Compound, Space group, Method, Result
BiInO3, R3c, r2SCAN, C11 171 GPa; C12 108 GPa; C13 41.2 GPa; C33 115 GPa; C44 32.6 GPa; C14 17.0 GPa
AlBaSbSe4, "P21/m, No. 11", r2SCAN+rVV10, C11 26.3 GPa; C12 8.5 GPa; C13 19.3 GPa; C22 67.9 GPa; C23 9.8 GPa; C33 51.2 GPa
BeCsH3, "C2/m, No. 12", r2SCAN, C46 -2.1 GPa
Pd3RhY4, "Pmm2, No. 25", r2SCAN, C44 42.0 GPa; C55 25.0 GPa; C66 38.0 GPa
LaAgO2, P63/mmc, r2SCAN, C11 150 GPa; C12 63.9 GPa; C13 69.7 GPa; C33 192 GPa; C44 7.6 GPa
Y5ZrP6, C2/m, r2SCAN, C44 84.6 GPa; C55 83.9 GPa; C66 69.6 GPa; C15 -20.3 GPa; C25 21.0 GPa; C35 0.2 GPa
WSr2O5, "C2/c, No. 15", r2SCAN, C11 177 GPa; C12 36.2 GPa; C13 71.6 GPa; C22 154 GPa; C23 52.4 GPa; C33 238 GPa
Ir4MnSc3, "P4/mmm, No. 123", r2SCAN, C11 271 GPa; C12 149 GPa; C13 134 GPa; C33 294 GPa; C44 98.3 GPa; C66 103 GPa
caesium ozonide, "P21/c, No. 14", r2SCAN, C44 8.1 GPa; C55 6.0 GPa; C66 6.2 GPa; C15 1.9 GPa; C25 2.6 GPa; C35 1.6 GPa
InPdRuSc, "F-43m, No. 216", r2SCAN, C11 214 GPa; C12 123 GPa; C44 83.6 GPa
C24H26Cd2N4O10, "P-1, No. 2", r2SCAN+rVV10, C44 5.6 GPa; C55 11.7 GPa; C66 16.7 GPa; C14 0.6 GPa; C15 -15.4 GPa; C16 2.2 GPa
CdMgS2, "C2/m, No. 12", r2SCAN, C11 142 GPa; C12 48.5 GPa; C13 51.2 GPa; C22 142 GPa; C23 50.5 GPa; C33 140 GPa
Al3CoZr2, "R-3m, No. 166", r2SCAN, C11 258 GPa; C12 60.7 GPa; C13 60.4 GPa; C33 246 GPa; C44 94.4 GPa; C14 1.7 GPa
C12H26S2, P-1, r2SCAN+rVV10, C11 21.5 GPa; C12 3.8 GPa; C13 9.2 GPa; C22 24.6 GPa; C23 19.8 GPa; C33 38.9 GPa
C2S2Cl4, P21/c, r2SCAN+rVV10, C44 6.6 GPa; C55 10.9 GPa; C66 8.7 GPa; C15 3.3 GPa; C25 2.0 GPa; C35 0.0 GPa
VNb2Mg2O8, "C2/c, No. 15", r2SCAN+U, C11 223 GPa; C12 109 GPa; C13 101 GPa; C22 254 GPa; C23 107 GPa; C33 274 GPa
Ta3NiS6, "P6322, No. 182", r2SCAN, C11 235 GPa; C12 66.1 GPa; C13 35.0 GPa; C33 135 GPa; C44 52.5 GPa
SnY2Te, "R-3m, No. 166", r2SCAN+rVV10, C11 99.5 GPa; C12 32.5 GPa; C13 41.8 GPa; C33 91.4 GPa; C44 49.7 GPa; C14 17.7 GPa
Sc4RhCu2In, R-3m, r2SCAN, C11 151 GPa; C12 84.7 GPa; C13 57.7 GPa; C33 183 GPa; C44 38.1 GPa; C14 -7.2 GPa
NbMnBiO5, "P-1, No. 2", r2SCAN+U, C24 1.9 GPa; C25 1.4 GPa; C26 5.5 GPa; C34 3.4 GPa; C35 -20.6 GPa; C36 8.5 GPa
Cu2Pd9Nb, "P4/mmm, No. 123", r2SCAN, C11 233 GPa; C12 164 GPa; C13 158 GPa; C33 228 GPa; C44 86.9 GPa; C66 88.4 GPa
CuPd4Nb, "C2/m, No. 12", r2SCAN, C11 245 GPa; C12 177 GPa; C13 122 GPa; C22 250 GPa; C23 176 GPa; C33 281 GPa
Ir2PtTe6, "C2/m, No. 12", r2SCAN+rVV10, C11 195 GPa; C12 70.2 GPa; C13 77.6 GPa; C22 175 GPa; C23 57.7 GPa; C33 98.2 GPa
CaYMg2Au4, P4/mmm, r2SCAN, C11 96.4 GPa; C12 71.1 GPa; C13 62.5 GPa; C33 101 GPa; C44 12.3 GPa; C66 21.2 GPa
Rb2ZrAs2S6, P-3, r2SCAN+rVV10, C15 2.8 GPa
SrBa4S5, "Immm, No. 71", r2SCAN+rVV10, C11 82.5 GPa; C12 17.1 GPa; C13 43.1 GPa; C22 108 GPa; C23 17.4 GPa; C33 83.6 GPa
C18H28N4O2S2Si, "P-1, No. 2", r2SCAN+rVV10, C44 8.3 GPa; C55 9.4 GPa; C66 8.9 GPa; C14 0.2 GPa; C15 -0.1 GPa; C16 1.7 GPa
CoZn2TeO6, "C2/c, No. 15", r2SCAN+U, C46 4.2 GPa
Pd2NiTa, "I4/mmm, No. 139", r2SCAN, C11 313 GPa; C12 213 GPa; C13 178 GPa; C33 351 GPa; C44 117 GPa; C66 151 GPa
Ga2Ti4CN, "P-3m1, No. 164", r2SCAN, C11 311 GPa; C12 63.4 GPa; C13 97.8 GPa; C33 289 GPa; C44 125 GPa; C14 1.8 GPa
W3U2Si4, "P21/c, No. 14", r2SCAN, C44 90.5 GPa; C55 101 GPa; C66 116 GPa; C15 -17.1 GPa; C25 -4.3 GPa; C35 17.9 GPa
(C6H8N2)(C6I2F4), P-1, r2SCAN+rVV10, C11 24.5 GPa; C12 13.2 GPa; C13 18.5 GPa; C22 18.9 GPa; C23 10.0 GPa; C33 23.5 GPa